Calculated properties

Task: estimate the TM result for Sc4CSe3 (Cmmm).
Answer: electronic DOS in a window of about ±0.2 eV centered on the Fermi energy 0.365 states/eV per atom